S segregated at the fcc Rh Σ5 (210)[001] symmetric tilt GB, solute coverage of 1.24 nm⁻² by DFT (r2SCAN) (remark: this method missed its lab check) -> segregation energy from its most stable site in bulk Rh (negative if bound) (most stable site) -1.81 eV